First-principles data

We ran DFT (PBEsol) on a B dopant on a C site (next to 4 Nb and 2 V) in VNb4C5 (C2/m) (1 out of 15) and found that its mean density of states in a window of roughly ±0.4 eV centred on EF is 0.414 states/eV per atom.

When AgAu4Pt (Cmc21) is calculated with DFT (r2SCAN), the mean density of states in a window of roughly ±0.4 eV centred on EF is 0.332 states/eV per atom.

We ran r2SCAN+SOC on a neutral Cu monovacancy in InCuPt2 (I4/mmm) (simulation box of 32 atoms) and found that its mean density of states in a window of roughly ±0.4 eV centred on EF is 0.319 states/eV per atom.

When Al2Fe2La2C (C2/m) is calculated with DFT (r2SCAN), the mean density of states in a window of roughly ±0.4 eV centred on EF is 0.706 states/eV per atom.

When a neutral Sn monovacancy in Sn3CoIr2Sc3 (P-62m) (simulation box of 27 atoms) is calculated with DFT (PBEsol), the mean density of states in a window of roughly ±0.4 eV centred on EF is 0.568 states/eV per atom, the DOS spin polarization near EF is -7.93 %, the net μ_spin per cell is 1.201 Bohr magnetons and the highest spin magnetic moment among all atomic sites is 0.492 Bohr magnetons.

We ran DFT (PBEsol) on a neutral O interstitial defect in CuIr2Sr2Si3 (Amm2) (simulation box of 32 atoms) and found that its mean density of states in a window of roughly ±0.4 eV centred on EF is 0.390 states/eV per atom.

When GaLuC (P21/m) is calculated with optB88-vdW, the mean density of states in a window of roughly ±0.4 eV centred on EF is 0.128 states/eV per atom.

We ran GAM on neutral interstitial Y in InAu2Y2 (P4/mbm) (simulation box of 30 atoms) and found that its mean density of states in a window of roughly ±0.4 eV centred on EF is 0.640 states/eV per atom.

We ran DFT (PBEsol) on a neutral H interstitial in ZrIn6 (Fm-3m) (28-atom cell) and found that its mean density of states in a window of roughly ±0.4 eV centred on EF is 0.522 states/eV per atom.

We ran DFT (LDA) on a Ga dopant on a C site (next to 3 C) in GeSiC3 (Imm2) (1 out of 30) and found that its mean density of states in a window of roughly ±0.4 eV centred on EF is 0.090 states/eV per atom.

We ran DFT (PBEsol) on a P dopant on a vanadium site (site 2 of 3) in V5Ba5O14 (P-3m1) (1 out of 5) and found that its mean density of states in a window of roughly ±0.4 eV centred on EF is 0.244 states/eV per atom, its DOS spin polarization near EF is 53.30 %, its net μ_spin per cell is 2.998 Bohr magnetons and its highest spin magnetic moment among all atomic sites is 1.044 Bohr magnetons.

We ran DFT (PBEsol) on neutral Ni on the Rh site in NiRh2Ti (P4/mmm) (simulation box of 32 atoms) and found that its mean density of states in a window of roughly ±0.4 eV centred on EF is 0.887 states/eV per atom.

We ran DFT (PBEsol) on an Al dopant on a Hg site in HgMnTe2 (R-3m) (1 out of 7) and found that its mean density of states in a window of roughly ±0.4 eV centred on EF is 0.586 states/eV per atom, its DOS spin polarization near EF is -5.13 %, its net μ_spin per cell is 22.31 Bohr magnetons and its highest spin magnetic moment among all atomic sites is 3.316 Bohr magnetons.

When NbBe3 (R-3m) is calculated with hybrid DFT (HSE06), the mean density of states in a window of roughly ±0.4 eV centred on EF is 0.214 states/eV per atom.

When a neutral Sc interstitial in Mg2Sc6N (Fm-3m) (36-atom cell) is calculated with hybrid DFT (HSE06), the mean density of states in a window of roughly ±0.4 eV centred on EF is 0.722 states/eV per atom.

When PtPdCaGe2 (Cmme) is calculated with DFT (r2SCAN), the mean density of states in a window of roughly ±0.4 eV centred on EF is 0.450 states/eV per atom.

When neutral Pd on the Bi site in Bi2AgPd9 (P4/mmm) (simulation box of 24 atoms) is calculated with DFT (r2SCAN), the mean density of states in a window of roughly ±0.4 eV centred on EF is 0.819 states/eV per atom.

We ran optB88-vdW on Ca4RuO6 (R-3c) (remark: doubtful) and found that its mean density of states in a window of roughly ±0.4 eV centred on EF is 0.291 states/eV per atom.

We ran DFT (PBEsol) on ordered ZrPtGa0.5Al0.5 (P-6m2) and found that its mean density of states in a window of roughly ±0.4 eV centred on EF is 0.613 states/eV per atom.

We ran DFT (PBEsol) on Ge substituting for C (site 2 of 8) in WSi7C8 (Pm) (1 in 16) and found that its mean density of states in a window of roughly ±0.4 eV centred on EF is 0.200 states/eV per atom.

We ran DFT (r2SCAN) on a neutral Mo vacancy in HfMoSi4 (P4/mmm) (24-atom cell) and found that its mean density of states in a window of roughly ±0.4 eV centred on EF is 0.345 states/eV per atom.

We ran DFT (r2SCAN) on a Ga dopant on a vanadium site in VMg2O4 (Fd-3m) (1 out of 4) and found that its mean density of states in a window of roughly ±0.4 eV centred on EF is 0.208 states/eV per atom, its DOS spin polarization near EF is 70.10 %, its net μ_spin per cell is 2 Bohr magnetons and its highest spin magnetic moment among all atomic sites is 0.785 Bohr magnetons.

We ran r2SCAN-L on a neutral Pt monovacancy in AgPd9Pt2 (P4/mmm) (simulation box of 24 atoms) and found that its mean density of states in a window of roughly ±0.4 eV centred on EF is 1.492 states/eV per atom.

We ran HISS on a neutral Ca monovacancy in InCaN (P4/nmm) (simulation box of 24 atoms) and found that its mean density of states in a window of roughly ±0.4 eV centred on EF is 0.118 states/eV per atom.